Simulation summary

compound	symmetry	case	method	remark	result
Sn₅Te₆	C2/m	In at the Sn position (site 1 of 3), substitution level 1/15	HSEsol	-	near-Fermi-level density of states (DOS, window half-width ≈ 0.4 eV) 0.416 states/eV per atom
ordered Cs₂.₅K₀.₅Bi	P6̄m2	Rb at the K position, substitution level 1/4	DFT (PBEsol)	-	near-Fermi-level density of states (DOS, window half-width ≈ 0.4 eV) 0.539 states/eV per atom
SnSTe	P2₁/m	-	vdW-DF3-opt2	-	near-Fermi-level density of states (DOS, window half-width ≈ 0.4 eV) 0.304 states/eV per atom
2H-NbSe2	P63/mmc	Te substituting for Se, 1 in 16	r2SCAN+D3(BJ)	doubtful: the cells may differ in a second way, such as a distortion that only some of them made, so their differences needn't come from the stated change	near-Fermi-level density of states (DOS, window half-width ≈ 0.4 eV) 0.645 states/eV per atom
Sn2Ge5C	Pm	neutral Sn interstitial, 32-atom cell	HSE06 hybrid DFT	-	near-Fermi-level density of states (DOS, window half-width ≈ 0.4 eV) 0.148 states/eV per atom
Sr₂Co₃O₅	Immm	-	DFT (PBEsol)	-	near-Fermi-level density of states (DOS, window half-width ≈ 0.4 eV) 0.847 states/eV per atom; spin polarisation near the Fermi level -69.16 %; largest atomic spin magnetic moment 2.215 μB
Na₅GaGe₂	P2₁/m	-	DFT (PBEsol)	-	near-Fermi-level density of states (DOS, window half-width ≈ 0.4 eV) 0.180 states/eV per atom
CaCu₇O₁₂	Im3̄	neutral C interstitial, 40-site supercell	HISS	-	near-Fermi-level density of states (DOS, window half-width ≈ 0.4 eV) 0.137 states/eV per atom
Ta₇Mo	P1̄	neutral C interstitial, 32-site supercell	r2SCAN meta-GGA	-	near-Fermi-level density of states (DOS, window half-width ≈ 0.4 eV) 1.000 states/eV per atom
Mo₂Ga₂C	P6₃/mmc	Fe at the Mo position, substitution level 1/16	HSE12	-	near-Fermi-level density of states (DOS, window half-width ≈ 0.4 eV) 0.240 states/eV per atom; spin polarisation near the Fermi level -1.52 %; total magnetization of the cell 1.813 μB; largest atomic spin magnetic moment 3.084 μB
ordered Sr₀.₅Ca₀.₅RuGe	P4mm	neutral antisite Ca on the Sr sublattice, 24-site supercell	r2SCAN meta-GGA	-	near-Fermi-level density of states (DOS, window half-width ≈ 0.4 eV) 0.390 states/eV per atom
YCu₇O₁₂	Im3̄	neutral Cu-site vacancy (6-fold site), 40-site supercell	SOGGA11	-	near-Fermi-level density of states (DOS, window half-width ≈ 0.4 eV) 0.482 states/eV per atom
Ru₂Al₃	I4/mmm	Li at the Ru position, x_Li = 10%	r2SCAN+rVV10	-	near-Fermi-level density of states (DOS, window half-width ≈ 0.4 eV) 0.287 states/eV per atom
Y4Sb3	I-43d	Bi substituting for Sb, 1 in 12	DFT (PBEsol)	-	near-Fermi-level density of states (DOS, window half-width ≈ 0.4 eV) 0.872 states/eV per atom
Mg2Sc2Ag3Zn	P-4m2	Cd substituting for Mg, 12.5% Cd	DFT (PBEsol)	-	near-Fermi-level density of states (DOS, window half-width ≈ 0.4 eV) 0.570 states/eV per atom
Hf₂TiTaN	P4/mmm	neutral Hf-site vacancy, 40-site supercell	HSE06 hybrid DFT	-	near-Fermi-level density of states (DOS, window half-width ≈ 0.4 eV) 0.564 states/eV per atom
Cu₂GeS₃	Imm2	Sb at the S position (next to 3 Cu and 1 Ge), substitution level 1/15	HSE06 hybrid DFT	-	near-Fermi-level density of states (DOS, window half-width ≈ 0.4 eV) 0.111 states/eV per atom
CuAl2-type AgIn₂	-	-	WC	doubtful	near-Fermi-level density of states (DOS, window half-width ≈ 0.4 eV) 0.354 states/eV per atom
orthorhombic WP₂	-	Cu at the W position, substitution level 1/12	SOGGA	-	near-Fermi-level density of states (DOS, window half-width ≈ 0.4 eV) 0.221 states/eV per atom
Ni4Cu3Al7	Amm2	Ge substituting for Al (site 2 of 7), 14.3% Ge	DFT (PBEsol)	-	near-Fermi-level density of states (DOS, window half-width ≈ 0.4 eV) 0.302 states/eV per atom
ordered Zr₀.₅Ti₀.₅B₂	P6/mmm	-	r2SCAN+D3(BJ)-ATM	-	near-Fermi-level density of states (DOS, window half-width ≈ 0.4 eV) 0.122 states/eV per atom
Y3Ru3Ga8	C2/m	-	HSE06 hybrid DFT	-	near-Fermi-level density of states (DOS, window half-width ≈ 0.4 eV) 0.393 states/eV per atom
Rh₂PtCuAl₈	C222	Co at the Cu position, substitution level 1/4	HSE06 hybrid DFT	doubtful: the cells may differ in a second way, such as a distortion that only some of them made, so their differences needn't come from the stated change	near-Fermi-level density of states (DOS, window half-width ≈ 0.4 eV) 0.294 states/eV per atom
HfPd₁₂In₃	P4/mmm	Li at the Pd position (site 2 of 5), substitution level 1/24	r2SCAN meta-GGA	-	near-Fermi-level density of states (DOS, window half-width ≈ 0.4 eV) 0.498 states/eV per atom
HfPt₂NiSi₄	Pm	-	optB88-vdW	-	near-Fermi-level density of states (DOS, window half-width ≈ 0.4 eV) 0.357 states/eV per atom
Nb₁₂Pd₃In	Pmmm	neutral Pd-site vacancy (site 2 of 2), 32-site supercell	r2SCAN meta-GGA	-	near-Fermi-level density of states (DOS, window half-width ≈ 0.4 eV) 1.044 states/eV per atom
K₂TcF₆	P3̄	-	vdW-DF-cx	doubtful: the average over energy may be far from the value at the Fermi level itself, and can even change the other way	near-Fermi-level density of states (DOS, window half-width ≈ 0.4 eV) 0.920 states/eV per atom
TiMoSe4	C2/m	-	HSE06+D3(BJ)	-	near-Fermi-level density of states (DOS, window half-width ≈ 0.4 eV) 0.360 states/eV per atom
Mn2Ge	P63/mmc	As substituting for Ge, 16.7% As	DFT (PBEsol)	-	near-Fermi-level density of states (DOS, window half-width ≈ 0.4 eV) 0.967 states/eV per atom; spin polarisation near the Fermi level -12.52 %; total magnetization of the cell 22.78 μB; largest atomic spin magnetic moment 2.088 μB
Ba₃Hf₂InO₉	P3̄m1	-	r2SCAN+D3(BJ)-ATM	-	near-Fermi-level density of states (DOS, window half-width ≈ 0.4 eV) 0.709 states/eV per atom
RuIr3S8	R-3	-	HSE06 hybrid DFT	-	near-Fermi-level density of states (DOS, window half-width ≈ 0.4 eV) 0.521 states/eV per atom
Cu₅Si	P6̄2m	neutral Cu-site vacancy (next to 10 Cu and 2 Si), 36-site supercell	DFT-LDA	-	near-Fermi-level density of states (DOS, window half-width ≈ 0.4 eV) 0.329 states/eV per atom